DFT results

1. Pd2Al3 (P-3m1, #164), Al-on-Pd antisite (Al_{Pd}): PBEsol + dilute-defect thermodynamics (remark: not checked against measurements) effective (Arrhenius) formation energy at 300 °C (stoichiometric crystal) 0.52 eV, effective (Arrhenius) formation energy at 300 °C (0.2 at.% excess Al) -0.11 eV, effective (Arrhenius) formation energy at 300 °C (0.2 at.% excess Pd) 1.30 eV
2. amorphous-phase InGaZnO4, Ga atom (neighbours O at 1.79, 1.85 and 1.86 Å; H at 1.61 Å; nearest metal Zn at 2.97 Å; 1.61 Å from the defect) at an O vacancy holding one H (charge +1; as H on metal; the missing O was bonded to 2 Ga and 1 Zn; nearest metals Ga at 1.8 Å, Zn at 2.0 Å, Ga at 2.8 Å, In at 2.9 Å and In at 3.4 Å): LAK on r2SCAN geometries (remark: such values missed their lab check; a learned potential made the glass; includes a lasting rearrangement of the glass) quadrupole coupling C_Q of ⁷¹Ga -13.1 MHz, field-gradient asymmetry η 0.06
3. clean tungsten (110) surface, Mo(CO)6 adsorbed on a full inhibitor layer of ethanol (bound by EtOH → C2H5O* + ½ H2; 6.7 per nm²), 1.48 nm² surface unit cell: r2SCAN+rVV10 (remark: not checked against measurements; it binds more strongly between the inhibitors) molecular adsorption energy (negative if bound) -0.43 eV
4. hydroxylated monoclinic ZrO2(-111) with 4.5 bridging OH nm⁻², reaction HfCp2Cl2 → Hf(C5H5)2Cl* + Cl* (HfCp2Cl2 = dichlorobis(cyclopentadienyl)hafnium), 1.33 nm² slab cell, gas phase at 10 Pa: transition-state theory on HSE06-D3(BJ)//r2SCAN+rVV10 (remark: r2SCAN+rVV10 missed its lab check on sticking probabilities) log10 of the reverse rate constant in s⁻¹ (250 °C) 8.1
5. AlN(10-10), with one NH2 on each top Al and one H on each top N, surface N atom (bonded to H and Al, and to Al of the adsorbate; accepting an H bond from N; 0.2 Å below the adsorbate-free surface's top heavy atom) beside the adsorbed product of the step N-H* + N-AlEt2* → (N)2AlEt* + C2H6 (earlier: AlEt3 monomer binds at N-H and loses Et as C2H6), coverage 1.08 per nm²: PBEsol ΔSCF on r2SCAN+rVV10 geometries (remark: its lab check passed, but had no case like this; the product may have lower forms) core-level N 1s binding energy (from the vacuum level of the adsorbate-free surface, calibrated to one measured line) 400.84 eV, core-level N 1s binding-energy shift (relative to the substrate's own line) -0.11 eV
6. hydroxylated monoclinic HfO2(-111), with 2.3 terminal OH and 2.3 bridging OH per nm², C atom (in C7H9Ru; bonded to 2 H and 2 C) of the adsorbed product of the step O-H* + Ru(EtCp)(dmpd) → O-Ru(EtCp)* + Hdmpd (dmpd = 2,4-dimethylpentadienyl), coverage 0.76 per nm²: HSE06 ΔSCF on r2SCAN+rVV10 geometries (remark: its lab check passed, but had no case like this; the product may have lower forms) core-level C 1s binding energy (from the vacuum level of the adsorbate-free surface, calibrated to one measured line) 290.33 eV
7. Co(CO)3(NO)(ads) → Co(CO)3(ads) + NO(ads) on Co(0001): r2SCAN+rVV10//rev-vdW-DF2 (remark: the same calculation in rev-vdW-DF2 missed its lab check; a ligand is bound by another atom than usual; it probably has a faster way to split) activation barrier from the adsorbed reactant 0.19 eV
8. ZrO2 (polar orthorhombic Pca2₁) doped with Ba on 9.38% of the cation sublattice and charge-balanced by vacancies on 4.69% of O sites, 0 GPa, Zr29Ba3O61 quasirandom supercell, single configuration, single domain, 1-axis on the long axis, 3-axis on the polarization vector as defined from cubic fluorite: LDA (remark: not checked against measurements; the polar phase is strongly distorted) piezoelectric constant e33 -0.99 C/m², piezoelectric constant e31 0.63 C/m², piezoelectric constant e32 -1.05 C/m², piezoelectric constant e15 0.39 C/m², piezoelectric constant e24 0.38 C/m²
9. gas-phase dissociation triazole → C2H2N3 (SMILES C1=NC=N[N]1) + H, parent molecule: 1,2,4-triazole: B2GP-PLYP-D3(BJ)//ωB97X-D3(BJ) (remark: not checked against measurements) bond dissociation energy at 0 K 4.65 eV
10. α-quartz SiO2 (P3221), Au on Si's site, net spin 1 μB at charge -2 and 0 μB at charge -3, in a metastable form at charge -2: HISS (remark: an unsure charge correction) mass-weighted displacement ΔQ between the charge states (-2/-3) 15.69 amu^½ Å, largest displacement of an atom between the charge states (-2/-3) 1.28 Å
11. O vacancy with added N near the amorphous HfO2/amorphous In3GaZn2O8 interface, 2.9 Å from interface 1 on the amorphous In3GaZn2O8 side: HSE06 (remark: one site in one model; its depth differs with its charge) net spin moment (charge state +4) 1 μB, length of the N atom's shortest bond, to O (charge state +4) 1.32 Å, intrinsic atomic orbital (IAO) charge of the N atom (charge state +4) 0.11 e, largest Hirshfeld spin of one atom, on N (charge state +4) 0.60 μB
12. gaseous InH2(NiPr2)⁻, doublet, anion of: (diisopropylamido)dihydridoindium: ωB97X-D3(BJ) zero-point energy 5.574 eV
13. transition state of the gas-phase reaction Hf(CH3)2Cp2 + Si(NH2)4 → Hf(NHSi(NH2)3)(CH3)Cp2 + CH4, singlet path; second reactant: a molecular model of an amino group; surface modeled: silicon nitride: ωB97X-D3(BJ) magnitude of the imaginary frequency 1370 cm-1, Hf-H distance (additional bond between the two reactants) 2.14 Å, Hf-H Mayer bond order (additional bond between the two reactants) 0.21, total Hirshfeld charge on the first reactant's atoms 0.03 e
14. gaseous PHCl, name: chlorohydridophosphorus: ωB97M-V without VV10//ωB97X-D3(BJ) dipole moment 0.99 D
15. amorphous phase of In-Ga-Zn-O with 10:1:1 cation stoichiometry, O atom (bonded to 3 In and 1 Ga at 1.86 to 2.37 Å), non-defective cell, melt-quench realization 3: HSE06 on r2SCAN geometries (remark: such values missed their lab check; a learned potential made the glass) quadrupole coupling C_Q of ¹⁷O -3.06 MHz
16. antipolar orthorhombic (Pbca) Hf0.5Zr0.5O2 with Sc on 6.25% of the cation sites and compensating vacancies on 1.56% of the O sites, clamped to the polar phase's (111) plane at -1% biaxial strain, in its own lowest orientation, one quasi-random Hf15Zr15Sc2O63 cell: HSE06 on r2SCAN+rVV10 geometries (remark: not checked against measurements) energy relative to the polar Pca21 film -10.6 meV per formula unit
17. Na2Li5Sn4 (R-3m), r2SCAN structure: r2SCAN mean Fermi velocity 6.35 ×10⁵ m/s
18. amorphous WO3 with 4.1 OH per nm² (a model of tungsten's native oxide), reaction O-H* + HfI4 → O-HfI3* + HI, 1.46 nm² cell: r2SCAN+rVV10 (remark: one patch of a glass that a learned potential made) H-I distance at the transition state (a bond that the reaction forms) 1.70 Å, Hf-O distance at the transition state (a bond that the reaction forms) 2.15 Å, O-H distance at the transition state (a bond that the reaction breaks) 1.52 Å, Hf-I distance at the transition state (a bond that the reaction breaks) 3.17 Å, lower bound on the transition state's imaginary frequency 147 cm-1, zero-point correction to the transition-state energy (relative to the separated reactants) -0.12 eV
19. CH3CCH adsorbed on Si-terminated CoSi2(111): detailed balance with unit sticking on optB88-vdW//rev-vdW-DF2 (remark: the same calculation in rev-vdW-DF2 missed its lab check on binding energies) log10 of the desorption rate constant in s⁻¹ (200 °C) -5.6, log10 of the desorption rate constant in s⁻¹ (300 °C) -1.5, log10 of the desorption rate constant in s⁻¹ (400 °C) 1.4
20. gaseous Hf(MeCp)2(OMe), name: methoxobis(methylcyclopentadienyl)hafnium: PBE0-D3(BJ)//ωB97X-D3(BJ) (remark: not checked against measurements; more diffuse functions might bind the anion more) adiabatic electron affinity 0.05 eV, anion vertical detachment energy 0.17 eV
21. gas-phase ion-pair formation e⁻ + SiMe(NH2)3 → SiMe(NH2)2⁺ + NH2⁻ + e⁻: ωB97M-V//ωB97X-D3(BJ) (remark: not checked against measurements) thermochemical threshold energy at 0 K 9.45 eV
22. gaseous In(NH3)⁻, triplet, in loosely held pieces, anion of: ammineindium: ωB97X-D3(BJ) Hirshfeld charge on the In atom -0.94 e, Hirshfeld spin population on the In atom 1.91
23. TMA precursor adsorbed on bare Cu2O(111), molecular adsorption, coverage 0.81 nm⁻²: HSE06-D3//r2SCAN+rVV10 (remark: not checked against measurements; counts from the monomer, though the vapour can be largely dimers; at best metastable, as a reacted form is lower in r2SCAN+rVV10) adsorption energy (negative if bound) -2.68 eV
24. cleavage of chlorine from surface-bound SiClN(CH3)2, with SiN(CH3)2 and Cl both staying adsorbed, on tetragonal WSi2(112) terminated by silicon: rev-vdW-DF2 Si-Cl distance in the transition state (breaking bond) 2.32 Å, magnitude of the transition state's imaginary frequency (rigid slab) 99 cm-1, net Bader charge on the adsorbate in the transition state -0.59 e, zero-point correction to the forward barrier -0.03 eV